Calculations on YLuW$_{2}$N$_{6}$ (space group C2/c, no. 15) with HSE06 yield a calculated band-gap energy of 3.21 eV.

With HSE06, we obtain for the (010) surface of Cu2GeS2Se (space group Imm2) (16.8 Å film) a calculated band-gap energy of 0.79 eV.

With LDA, we obtain for a (0001) film of Ti6Al2O (about 9 Å thick (on the ordered crystal's own axes), with Hf for the outermost Ti) a calculated band-gap energy of 0.00 eV.

With r²SCAN, we obtain for SeO$_{3}$ (selenium trioxide) (space group P6$_{3}$22, no. 182) a calculated band-gap energy of 0.00 eV.

Calculations on epsilon-Fe2N-type tungsten semicarbide (11$\bar{2}$0) (5.2 Å film) with HSEsol yield a calculated band-gap energy of 0.00 eV. When bulk W2C (orthorhombic, Pbcn) is measured, the band gap is 0 eV (metallic, no gap).

Calculations on In$_{5}$Te$_{2}$SeS$_{2}$ (11$\bar{2}$0) (space group R$\bar{3}$m, no. 166) (6.2 Å film) with rev-vdW-DF2 yield a calculated band-gap energy of 0.00 eV.

With r2SCAN+rVV10, we obtain for Sc$_{5}$MnCu$_{4}$ (110) (space group P4/mmm, no. 123) (4.5 Å film) a calculated band-gap energy of 0.00 eV.

With HISS, we obtain for the (11-20) surface of Ba2SrZn2Ga2 (space group R-3m) (11.2 Å film) a calculated band-gap energy of 0.00 eV.

Calculations on a (110) slab of wurtzite-stannite Ag₂ZnGeS₄ (10.2 Å film) with vdW-DF2 yield a calculated band-gap energy of 1.54 eV. Experiment gives bulk Ag2ZnGeS4 (phase not stated) a band gap of 2.5 eV (powder).

With r2SCAN+SOC, we obtain for the (11-20) surface of YHfN2 (space group R-3m) (6.5 Å film) a calculated band-gap energy of 0.00 eV.

With HSE06, we obtain for an ultrathin sheet of Sn$_{2}$NiF$_{6}$ (space group P$\bar{3}$, no. 147) (1 layer) a calculated band-gap energy of 4.91 eV.

Calculations on BaCaPb (100) (space group P4/nmm, no. 129) (10.5 Å film) with N12-SX yield a calculated band-gap energy of 0.25 eV.